Calculations on Se on O's site in InGaZnO4 (space group P2/m) (Ga and Zn ordered in rows, charge +3, spin 1/2, on the O site with 1 Ga and 3 In at a mean 2.15 Å, about C1 symmetry, nucleus: In with 5 O at 2.08 to 2.25 Å and 1 Se at 2.89 Å, 2.89 Å from the atom with the most spin) with r2SCAN on HSE06 geometries (remark: this charge is never the stable one) yield a ¹¹⁵In nuclear quadrupole coupling constant of 198 MHz and a spin-up minus spin-down electron count in the atom's Voronoi cell of 0.009 electrons.
With optB88-vdW//r2SCAN+rVV10, we obtain for tricarbonyl(trimethylenemethane)ruthenium adsorbed on a full inhibitor layer of butyl(dimethylamino)dimethylsilane (bound by SiMe2(nBu)(NMe2) + H* → SiC6H15* + C2H7N; 2.1 per nm²), less one molecule per cell, on amorphous SiO$_{2}$ with 4.1 OH per 100 Å² of surface (1.45 nm² of surface per supercell) (remark: not checked against measurements; one patch of a glass that a learned potential made; the slab has a lower form) an adsorption energy of the intact molecule, negative when bound of -0.88 eV.